interstitially incorporated Ni in amorphous As2Se3, for q = 0, averaged over cells with only the lowest-energy site of each counted by DFT (r2SCAN) (remark: not checked against measurements; a learned potential made the glass; the guest binds to a flaw of the glass in some cells) => insertion energy relative to bulk Ni -0.40 eV, E_sol (ref. free Ni atom) -4.99 eV
an extra Rh atom in amorphous SiOₓ with x = 1.75, charge +1, Fermi level at mid-gap, mean over cells' lowest sites by HSE06 on r2SCAN geometries (remark: not checked against measurements; the glass is a bond-switching model) => E_sol (ref. free Rh atom) -2.10 eV
zirconium diboride in P6/mmm, No. 191, substitutional rhenium on the zirconium site, Δμi ≤ 0 and vacancy E_f ≥ 0 as the only bounds on the rich limits, no limits from other compounds by DFT (r2SCAN) (remark: not checked against measurements; may not be converged with the cell's size) => dissolution energy of Re from bulk Re (Zr-rich) 4.12 eV, dissolution energy of Re from bulk Re (B-rich) 0.92 eV
interstitially incorporated Ag in amorphous Si2N2O, q = +1 e, Fermi level in mid-gap, arithmetic mean over the global-minimum sites of the cells by HSE06 on r2SCAN geometries (remark: not checked against measurements; a learned potential made the glass; the guest binds to a flaw of the glass in some cells) => E_sol (ref. free Ag atom) -0.89 eV
molybdenum mononitride in Pnma, No. 62, substitutional calcium on the molybdenum site by RPBE on r2SCAN geometries (remark: not checked against measurements; the perfect host can distort, which makes this less sure) => solution energy of Ca relative to bulk Ca and bulk Mo 0.01 eV
Ta4N3 in I4/mmm, No. 139, substitutional platinum on the tantalum site, B1-derived structure with ordered vacancies, energetically preferred inequivalent site by PBEsol on r2SCAN geometries (remark: not checked against measurements) => solution energy of Pt relative to bulk Pt and bulk Ta 2.63 eV
amorphous phase of Zr2Al2O7, one Ar atom, energetically preferred site in one glass model, centered 1.25 Å from the nearest atom of the unperturbed network, closest approach Ar–Al at 2.37 Å by rev-vdW-DF2 on r2SCAN+rVV10 geometries (remark: not checked against measurements; a learned potential made the glass; bonds of the glass change) => E(host + dissolved gas) − E(host) − E(free gas) 3.13 eV
interstitially incorporated Tl in amorphous Al2O3, q = +1 e, Fermi level in mid-gap, arithmetic mean over the global-minimum sites of the cells by DFT (r2SCAN) (remark: not checked against measurements; a learned potential made the glass; the glass settled further in some cells) => insertion energy relative to bulk Tl 0.87 eV, E_sol (ref. free Tl atom) -1.22 eV
dimolybdenum carbide in Pbcn, No. 60, oxygen trapped by the molybdenum vacancy, O coordinated by 5 Mo and 2 C, vacancy formation energy included, O from H2O releasing H2, removed Mo referenced to elemental Mo by DFT (r2SCAN) (remark: not checked against measurements; a lower form may have been missed) => energy of solution ΔE_sol (ZPE not included) 3.36 eV, dissolution energy including zero-point vibrational energy 3.14 eV
titanium monocarbide in Fm-3m, No. 225, substitutional sodium on the titanium site, Δμi ≤ 0 and vacancy E_f ≥ 0 as the only bounds on the rich limits, no limits from other compounds by RPBE on r2SCAN geometries (remark: not checked against measurements) => dissolution energy of Na from bulk Na (Ti-rich) 6.36 eV, dissolution energy of Na from bulk Na (C-rich) 5.86 eV
interstitially incorporated Mo in amorphous Sc2O3, q = +1 e, Fermi level in mid-gap, arithmetic mean over the global-minimum sites of the cells by PBEsol on r2SCAN geometries (remark: not checked against measurements; a learned potential made the glass; charge or spin leaves the guest in some cells) => insertion energy relative to bulk Mo 2.46 eV, E_sol (ref. free Mo atom) -4.66 eV
amorphous GeS2, one Ne atom, at one cell's lowest site, centred 3.13 Å from the nearest atom of the undisturbed glass, closest contact Ne to S 3.15 Å by rev-vdW-DF2 on r2SCAN+rVV10 geometries (remark: not checked against measurements; a learned potential made the glass) => E(host + dissolved gas) − E(host) − E(free gas) -0.06 eV
Ti2CN in I41/amd, No. 141, substitutional bismuth on the carbon site, atomically ordered alloy by RPBE on r2SCAN geometries (remark: not checked against measurements) => solution energy of Bi relative to bulk Bi and diamond 9.92 eV
titanium disilicide in Cmcm, No. 63, iodine in an interstitial position, minimum-energy configuration, I_Si plus kicked-out Si, I coordination 6 Ti + 9 Si, off-lattice host Si, μ_I from HI (reactant) and H2 (product) by r2SCAN+rVV10 on rescaled r2SCAN geometries (remark: not checked against measurements; the lowest interstitial has a host atom off its site, which may take a high barrier to reach; the small cell strains the interstitial, raising its energy) => energy of solution ΔE_sol (ZPE not included) 8.63 eV, solution energy E_sol with r²SCAN ZPE 8.64 eV
interstitially incorporated Ir in amorphous Y2O3, q = +1 e, Fermi level in mid-gap, arithmetic mean over the global-minimum sites of the cells by HSE06 on r2SCAN geometries (remark: not checked against measurements; a learned potential made the glass; the glass settled further in some cells) => E_sol (ref. free Ir atom) -5.17 eV
AlOs in Pm-3m, No. 221, substitutional beryllium on the aluminum site by optB86b-vdW on r2SCAN geometries (remark: not checked against measurements) => solution energy of Be relative to bulk Be and bulk Al 1.09 eV